DFT (PBEsol) run on RhHf3 in Cmcm finished: incompressibility = 136 GPa